Within r²SCAN, tetragonal VMoPt14 (P4/mmm, tetragonal) is found to have a largest sphere-integrated spin magnetisation of 1.41 Bohr magnetons.

orthorhombic SrBiO2I (Cmcm, orthorhombic) was studied in r²SCAN, where its effective mass of holes in the a direction equals 1.2 m_0, its hole effective mass along [001] equals 2.9 m_0 and its hole effective mass along the b axis equals 6.2 m_0.